Computed values

Crystal & Space group & System & Method & Remark & Result \\
\hline
Ti₂SnMoS₈ & C2/m & - & PBE+SOC & - & density of states within about 0.4 eV of the Fermi level 0.407 states/eV per atom \\
HfZr₃N₄ & C2/m & - & r2SCAN meta-GGA & - & density of states within about 0.4 eV of the Fermi level 0.304 states/eV per atom \\
Mo3TaS6Se2 & P3m1 & - & r2SCAN meta-GGA & - & density of states within about 0.4 eV of the Fermi level 0.172 states/eV per atom \\
HfZrTi₂Ir₄Si₄ & Pm & sheared by +3% between the [100] and [010] axes & DFT (PBE) & - & density of states within about 0.4 eV of the Fermi level 0.601 states/eV per atom; energy relative to the unstrained cell 4.814 meV/atom; shear stress 3.353 GPa \\
NbWSn₂Te₈ & P3m1 & at 6 GPa & rev-vdW-DF2 & - & density of states within about 0.4 eV of the Fermi level 0.546 states/eV per atom \\
Sr₃Zr₂RuO₉ & P4/mmm & - & DFT (PBEsol) & - & density of states within about 0.4 eV of the Fermi level 0.224 states/eV per atom; spin polarisation near the Fermi level -10.66 %; largest spin moment on one atom 0.976 μB \\
V2AlO4 & I41/amd & - & DFT (PBE) & doubtful & density of states within about 0.4 eV of the Fermi level 0.371 states/eV per atom \\
Mo₃SnS₈ & Pmm2 & (010) biaxial strain, ε = +1.2% & DFT-LDA & doubtful: the average over energy may be far from the value at the Fermi level itself, and can even change the other way & density of states within about 0.4 eV of the Fermi level 0.226 states/eV per atom \\
lacunar spinel Mo₄GaSe₈ & - & (001) biaxial strain, ε = -1.6% & DFT (PBEsol) & doubtful & density of states within about 0.4 eV of the Fermi level 0.377 states/eV per atom \\
Al₃Ga₃N₄As₂ & P3m1 & - & LDA+SOC & - & density of states within about 0.4 eV of the Fermi level 0.147 states/eV per atom \\
PbGe5 & C2/m & +3% uniaxial strain along [100], other dimensions held & DFT (PBEsol) & - & density of states within about 0.4 eV of the Fermi level 0.222 states/eV per atom; uniaxial stress, positive in tension 2.846 GPa \\
Cu₂Sc₃GaO₈ & R3̄m & (112̄0) biaxial strain, ε = +3% & DFT (PBE) & doubtful & density of states within about 0.4 eV of the Fermi level 0.477 states/eV per atom; spin polarisation near the Fermi level -76.12 % \\
4H-barium ruthenate & - & - & DFT (PBEsol) & doubtful & density of states within about 0.4 eV of the Fermi level 0.598 states/eV per atom \\
Hf₄AlN₃ & P6₃/mmc & (0001) biaxial strain, ε = +0.5% & DFT (PBEsol) & - & density of states within about 0.4 eV of the Fermi level 0.234 states/eV per atom \\
E-phase TiNiSi & - & uniaxial strain ∥ [010]: +1.5% & BLYP & - & density of states within about 0.4 eV of the Fermi level 0.578 states/eV per atom \\
Ga₆SbBi₅ & Pmm2 & - & SCAN & - & density of states within about 0.4 eV of the Fermi level 0.110 states/eV per atom \\